Calculated properties

CdO6Sr2Te (010) surface (C2/m), thickness t = 8.6 Å by HSE06 → mean distance to the nearest neighbour 2.060 Å, distance between the film's outermost nuclei 8.162 Å, shortest distance between two atoms 1.848 Å
Y2Ta2C3 (C2/m), (001) surface, 16.3 Å film by r2SCAN → mean distance to the nearest neighbour 2.212 Å, distance between the film's outermost nuclei 14.36 Å, shortest distance between two atoms 2.008 Å
NbTi8 (110) surface (I4/mmm), thickness t = 6.1 Å by r2SCAN → mean distance to the nearest neighbour 2.771 Å, distance between the film's outermost nuclei 3.823 Å, shortest distance between two atoms 2.766 Å
InMoO4 (001) surface (P21/c), thickness t = 3.6 Å by PBEsol → mean distance to the nearest neighbour 1.892 Å, distance between the film's outermost nuclei 2.896 Å, shortest distance between two atoms 1.783 Å
Hf3Ni2Zn9 (001) surface (Immm), thickness t = 10.9 Å by r2SCAN → mean distance to the nearest neighbour 2.493 Å, distance between the film's outermost nuclei 9.417 Å, shortest distance between two atoms 2.409 Å
Heusler InPd2Zr (110) surface, thickness t = 4.6 Å by r2SCAN → mean distance to the nearest neighbour 2.687 Å, distance between the film's outermost nuclei 2.603 Å, shortest distance between two atoms 2.624 Å
Li2O (Pnma), (010) surface, 6.2 Å film by HSE06 → mean distance to the nearest neighbour 1.848 Å, distance between the film's outermost nuclei 5.192 Å, shortest distance between two atoms 1.822 Å
Al5V (10-10) surface (P6322), thickness t = 8.4 Å by r2SCAN → mean distance to the nearest neighbour 2.688 Å, distance between the film's outermost nuclei 6.989 Å, shortest distance between two atoms 2.676 Å
Al2OSc6 (111) surface (Fm-3m), thickness t = 10.1 Å by r2SCAN → mean distance to the nearest neighbour 2.391 Å, distance between the film's outermost nuclei 7.740 Å, shortest distance between two atoms 2.180 Å
AlFe3Ge (10-11) surface (R-3m), thickness t = 4.2 Å by PBEsol → mean distance to the nearest neighbour 2.377 Å, distance between the film's outermost nuclei 3.316 Å, shortest distance between two atoms 2.336 Å
Hf2RuSi2 (100) surface (P4/mbm), thickness t = 15.6 Å by r2SCAN → mean distance to the nearest neighbour 2.540 Å, distance between the film's outermost nuclei 14.63 Å, shortest distance between two atoms 2.416 Å
Ba3AuAg3, (100) film, about 11 Å thick (on the ordered crystal's own axes), with Cd for the outermost Ag by PBEsol → mean distance to the nearest neighbour 3.017 Å, height between the outermost atoms 9.767 Å, distance from a replaced site to the nearest atom of the rest of the film 2.778 Å
Fe4Ir, (110) film, ~9 Å thick ({310} of the parent cubic lattice), outermost Fe replaced by Ru by PBEsol → mean distance to the nearest neighbour 2.437 Å, height between the outermost atoms 8.253 Å, distance from a replaced site to the nearest atom of the rest of the film 2.393 Å
Pb5Se3Te2 (010) surface (Immm), thickness t = 6.3 Å by HSE06 → mean distance to the nearest neighbour 2.872 Å, distance between the film's outermost nuclei 4.040 Å, shortest distance between two atoms 2.780 Å
Y4RhNi (C2/c), (010) surface, 13.1 Å film by r2SCAN → mean distance to the nearest neighbour 2.742 Å, distance between the film's outermost nuclei 11.32 Å, shortest distance between two atoms 2.648 Å
NiAgAl3 (R3m), (11-20) surface, 5.7 Å film by r2SCAN → mean distance to the nearest neighbour 2.526 Å, distance between the film's outermost nuclei 4.231 Å, shortest distance between two atoms 2.286 Å
CoIrLa6 (10-10) surface (R-3), thickness t = 7.8 Å by r2SCAN → mean distance to the nearest neighbour 2.661 Å, distance between the film's outermost nuclei 6.340 Å, shortest distance between two atoms 2.200 Å
Hg3Se2Te (010) surface (Cc), thickness t = 20.0 Å by r2SCAN → mean distance to the nearest neighbour 2.676 Å, distance between the film's outermost nuclei 18.41 Å, shortest distance between two atoms 2.605 Å
AgCs2I6La (10-10) surface (P-3m1), thickness t = 7.2 Å by PBEsol → mean distance to the nearest neighbour 3.187 Å, distance between the film's outermost nuclei 4.851 Å, shortest distance between two atoms 2.890 Å
NbPtCu (P-6m2), (11-20) surface, 6.5 Å film by r2SCAN → mean distance to the nearest neighbour 2.588 Å, distance between the film's outermost nuclei 4.761 Å, shortest distance between two atoms 2.516 Å
AsK (001) surface (P212121), thickness t = 17.3 Å by HSE06 → mean distance to the nearest neighbour 2.886 Å, distance between the film's outermost nuclei 16.37 Å, shortest distance between two atoms 2.476 Å
CuNi2Ru (11-20) surface (P-6m2), thickness t = 7.7 Å by PBEsol → mean distance to the nearest neighbour 2.429 Å, distance between the film's outermost nuclei 6.213 Å, shortest distance between two atoms 2.397 Å
rhombohedral lanthanum cobalt manganite (11-20) surface, thickness t = 10.9 Å by r2SCAN → mean distance to the nearest neighbour 1.986 Å, distance between the film's outermost nuclei 10.20 Å, shortest distance between two atoms 1.813 Å
IrTe6V2 (010) surface (C2/m), thickness t = 4.0 Å by PBEsol → mean distance to the nearest neighbour 2.531 Å, distance between the film's outermost nuclei 3.112 Å, shortest distance between two atoms 2.526 Å
AlFeMn (100) surface (P4/nmm), thickness t = 11.2 Å by PBEsol → mean distance to the nearest neighbour 2.386 Å, distance between the film's outermost nuclei 9.933 Å, shortest distance between two atoms 2.320 Å
TlI3 (Pnma), (010) surface, 15.5 Å film by HSE06 → mean distance to the nearest neighbour 3.050 Å, distance between the film's outermost nuclei 13.59 Å, shortest distance between two atoms 2.822 Å
Fe3MnNi (11-20) surface (R3m), thickness t = 6.1 Å by PBEsol (remark: doubtful) → mean distance to the nearest neighbour 2.378 Å, distance between the film's outermost nuclei 5.087 Å, shortest distance between two atoms 2.349 Å
Pb3SSe3Sn (010) surface (Cm), thickness t = 10.6 Å by HSE06 → mean distance to the nearest neighbour 2.735 Å, distance between the film's outermost nuclei 8.516 Å, shortest distance between two atoms 2.456 Å
Pt4Rh4Ru (100) surface (I4/mmm), thickness t = 8.2 Å by r2SCAN → mean distance to the nearest neighbour 2.605 Å, distance between the film's outermost nuclei 6.560 Å, shortest distance between two atoms 2.535 Å
CdGe2Na6 (010) surface (C2/m), thickness t = 7.8 Å by r2SCAN → mean distance to the nearest neighbour 2.882 Å, distance between the film's outermost nuclei 5.954 Å, shortest distance between two atoms 2.529 Å
germanium telluride (P3m1), sheet, N = 3 layers by r2SCAN+rVV10 → mean distance to the nearest neighbour 2.737 Å, height between the outermost atoms 11.01 Å, mean spacing of the layers 4.736 Å
CaNiSrZn (11-20) surface (R3m), thickness t = 4.2 Å by r2SCAN → mean distance to the nearest neighbour 2.566 Å, distance between the film's outermost nuclei 2.913 Å, shortest distance between two atoms 2.329 Å